Calculated properties

| Formula | Space group | Case | measured | Method | Remark | Result |
|---|---|---|---|---|---|---|
| Ca2ZrTiSi2O10 | P-1 | Mn on Zr's site | - | r2SCAN with HSE06 band edges | further charges may be stable | transition level above valence band (+2/+1) 0.63 eV; transition level above valence band (+1/0) 1.27 eV; transition level below conduction band (+1/0) 3.74 eV |
| MoCrNi2 | P4/mmm | - | - | r2SCAN meta-GGA | - | spin wave stiffness 2330 meV Å²; exchange stiffness 31 pJ/m |
| BaAg2SnSeS3 | P1 | vacant tin site | - | HSE06 hybrid DFT | further charges may be stable | transition level above valence band (-1/-2) 0.17 eV; transition level below conduction band (-1/-2) 1.04 eV |
| PdIrTeO6 | P-31c | - | - | r2SCAN meta-GGA | - | field gradient Vzz (Ir) -8.83 ×10²¹ V/m²; field gradient's asymmetry (Ir) 0.01; quadrupole coupling size (Ir) 174 MHz; highest NQR line (Ir) 87.1 MHz |
| CrPdAu2 | Fm-3m | - | - | r2SCAN + SOC | - | magnetic anisotropy constant 3.72 MJ/m³; magnetic anisotropy energy 1.5 meV per magnetic atom |
| BaCaAu2Ga2 | P-3m1 | Mössbauer signal from 197Au nuclei | - | r2SCAN meta-GGA | - | quadrupole splitting (Au) 2.62 mm/s; field gradient Vzz (Au) 24.7 ×10²¹ V/m²; field gradient's asymmetry (Au) 0.00 |
| Pt2InSn | Pmmn | - | - | r2SCAN meta-GGA | - | field gradient Vzz (Pt) -29.7 ×10²¹ V/m²; field gradient's asymmetry (Pt) 0.02 |
| ScCrRh4Ga2 | P4/mmm | - | - | r2SCAN + SOC | - | magnetic anisotropy constant 0.076 MJ/m³; magnetic anisotropy energy 0.054 meV per magnetic atom |
| Ca2SnN | P21/m | - | - | r2SCAN meta-GGA | - | net moment 0.00 μB per atom |
| TaNb6Ir | Cmmm | - | - | r2SCAN meta-GGA | - | field gradient Vzz (Ir) -0.87 ×10²¹ V/m²; field gradient's asymmetry (Ir) 0.70 |
| BaCaMnSe3 | Cmcm | - | - | r2SCAN + SOC | - | magnetic anisotropy constant 0.0084 MJ/m³; magnetic anisotropy energy 0.0086 meV per magnetic atom |
| In2AsP | P-4m2 | As vacancy | - | HSE06 hybrid DFT | - | transition level above valence band (+3/+1) 0.03 eV; transition level below conduction band (+3/+1) 0.85 eV; transition level above valence band (+1/-1) 0.73 eV; transition level below conduction band (+1/-1) 0.15 eV |
| Sr2Bi2O7 | Imma | bismuth-on-strontium antisite, Wyckoff position 4a (0, 0, 0) | - | r2SCAN with HSE06 band edges | - | transition level above valence band (+1/0) 1.66 eV |
| PtAu2Zn2 | Cmmm | Mössbauer signal from 197Au nuclei | - | r2SCAN meta-GGA | - | quadrupole splitting (Au) -1.22 mm/s; field gradient Vzz (Au) -10.5 ×10²¹ V/m²; field gradient's asymmetry (Au) 0.77 |
| CsPu2Cl8 | P4/mmm | - | - | HSE06 hybrid DFT | - | calculated band gap 0.78 eV |
| Ge5Te4Se | C2/m | n-type carriers | - | r2SCAN + SOC | The undoped crystal's own electrons and holes change the coefficient by 10 μV/K or more up to 10¹⁸ per cm³ at 300 K, up to 10¹⁹ at 600 K and up to 10²⁰ at 900 K, and the second set's often at heavier doping and lower temperature too. Those values, of which some even have their sign reversed, hang on the gap, and on giving electrons and holes the same relaxation time. r2SCAN usually makes a gap too narrow. HSE06 gives these bands a gap of 0.27 eV | Seebeck coefficient at 900 K (doping 1e+18 per cm³) 37 μV/K; Seebeck coefficient at 900 K (doping 1e+19 per cm³) 2 μV/K |
| trigonal GST225 | - | p-type conduction | - | r2SCAN + SOC | The undoped crystal's own electrons and holes change the coefficient by 10 μV/K or more up to 10¹⁹ per cm³ at 300 K, up to 10²⁰ at 600 K and up to 10²⁰ at 900 K, and the second set's often at heavier doping and lower temperature too. Those values, of which some even have their sign reversed, hang on the gap, and on giving electrons and holes the same relaxation time. r2SCAN usually makes a gap too narrow | highest power factor over relaxation time (900 K) 8.9 ×10¹⁰ W/(m K² s) |
| Cd5Te4S | R3m | - | - | r2SCAN+rVV10 | - | rms displacement at 298 K (Cd, c) 0.165 Å; rms displacement at 298 K (Cd, perpendicular to c) 0.163 Å; rms displacement at 298 K (Te, c) 0.146 Å; rms displacement at 298 K (Te, perpendicular to c) 0.147 Å; rms displacement at 298 K (S, c) 0.137 Å; rms displacement at 298 K (S, perpendicular to c) 0.124 Å |
| Cr3Si4 | I4/mmm | - | - | r2SCAN meta-GGA | - | lowest plasmon 21.87 eV; width of hyperbolic range 0.00 eV |
| CsRbAuBr | R3m | 197Au Mössbauer spectrum | - | r2SCAN+rVV10 | - | quadrupole splitting (Au) 0.06 mm/s; field gradient Vzz (Au) 0.52 ×10²¹ V/m²; field gradient's asymmetry (Au) 0.00 |
| HfNb2Au | P4mm | - | - | r2SCAN meta-GGA | - | quadrupole coupling size (Au) 284 MHz; highest NQR line (Au) 142 MHz |
| Ir(111)/trigonal GeO2(10-11) interface | - | - | - | r2SCAN+rVV10 | - | interface dipole 0.27 eV |
| VRu3Ir | P21/m | 193Ir Mössbauer spectrum | - | r2SCAN meta-GGA | - | quadrupole splitting (Ir) 0.70 mm/s; field gradient Vzz (Ir) 4.29 ×10²¹ V/m²; field gradient's asymmetry (Ir) 0.58 |
| InP(100)/Si(100) interface | - | - | - | r2SCAN+rVV10 | - | interface dipole 0.15 eV |
| 19H-carborundum | - | n-type carriers | - | r2SCAN + SOC | - | Seebeck coefficient at 300 K (doping 1e+18 per cm³) -464 μV/K; Seebeck coefficient at 300 K (doping 1e+19 per cm³) -268 μV/K; Seebeck coefficient at 300 K (doping 1e+20 per cm³) -106 μV/K |
| InAlO2 | R-3m | - | - | r2SCAN meta-GGA | - | field gradient Vzz (Al) 1.26 ×10²¹ V/m² |
| SmIr2Si2 | I4/mmm | Mössbauer signal from 193Ir nuclei | - | r2SCAN meta-GGA | - | quadrupole splitting (Ir) -0.56 mm/s; field gradient Vzz (Ir) -3.66 ×10²¹ V/m²; field gradient's asymmetry (Ir) 0.00 |
| Li | Im-3m | - | longitudinal speed of sound 6030 m/s, or 6.03 km/s (bcc, 293 K), transverse speed of sound 2820 m/s, or 2.82 km/s (at 12 MHz), Debye temperature 344 K (bcc) | rVV10 | - | longitudinal speed of sound 5.91 km/s; transverse speed of sound 2.76 km/s; Debye temperature 300 K |
| C10H8MnN14 | P-1 | - | - | r2SCAN meta-GGA | - | mean field temperature 130 K; Curie Weiss temperature -108 K; magnon bandwidth 8.1 meV; fastest magnon speed 4.6 km/s |
| La6Ru2RhAu | R3 | 197Au Mössbauer spectrum | - | r2SCAN meta-GGA | - | quadrupole splitting (Au) -1.79 mm/s; field gradient Vzz (Au) -16.9 ×10²¹ V/m²; field gradient's asymmetry (Au) 0.00 |
| chalcopyrite copper indium disulfide | I-42d | - | band gap 1.53 eV (chalcopyrite) | GW (G0W0@r2SCAN) | - | calculated band gap 0.99 eV |
| PbB5O7F3 | Cmc21 | T = 300 K | - | r2SCAN meta-GGA | - | lattice thermal conductivity 1.4 W/(m K); isotopically pure lattice thermal conductivity 1.4 W/(m K); lattice thermal diffusivity 0.68 mm²/s; heat capacity weighted anharmonic linewidth percent of frequency 2.9 |